DFT results

When CaCd2As2(0001) covered by RbDyS2(10-11), fit 2 is calculated with r²SCAN+rVV10 with HSE06 band edges (remark: 4f levels left out), the VBM of RbDyS2 relative to CaCd2As2 is -2.44 eV and the CBM of RbDyS2 relative to CaCd2As2 is -0.210 eV.

When GaP(111)B/BiS2(10-1) is calculated with r²SCAN+rVV10, the shortest interfacial contact distance is 2.11 Å and the interface dipole is 1.03 eV.

When monolayer phosphorene on Fe(110) is calculated with r²SCAN+rVV10 (remark: the sheet didn't stay whole), the rigid work of separation is 3.86 J/m², the interfacial spacing is 1.78 Å, the work function Φ of the contact is 5.06 eV and the change in E_vac after adding the 2D layer is -0.564 eV.

When GaSb0.875As0.125/Ga0.9375In0.0625Sb grown on Ga0.9375In0.0625Sb(001) is calculated with HSE06 with spin–orbit coupling, the CBM of Ga0.9375In0.0625Sb relative to GaSb0.875As0.125 is 0.0949 eV, the VBM of GaSb0.875As0.125 relative to Ga0.9375In0.0625Sb is 0.00332 eV, the computed energy gap of GaSb0.875As0.125 is 0.380 eV and the computed energy gap of Ga0.9375In0.0625Sb is 0.478 eV.

We ran r²SCAN+rVV10 with HSE06 band edges on the Nb2O5(100) (B-type pentoxide type)/Re(0001) interface and found that its n-type Schottky barrier is 0.718 eV.

When Si(100) covered by Na3OCl(100), fit 2 is calculated with r²SCAN+rVV10 with HSE06 band edges, the VBM of Na3OCl relative to Si is -2.76 eV and the CBM of Na3OCl relative to Si is -0.210 eV.

When hexagonal YZnGe [P63/mmc] is calculated with r2SCAN, the theoretical density is 6.24 g/cm3, the energy relative to competing phases is -68 meV per atom, the crystal binding energy relative to isolated atoms is 3.93 eV per atom and the total density of states (TDOS) at EF is 0.18 per eV per atom.

We ran r²SCAN+rVV10 on AlP(110)/Ba2BiSbO6(10-11) and found that its W_sep is 0.826 J/m², its shortest interfacial contact distance is 1.75 Å and its interface dipole is 1.96 eV.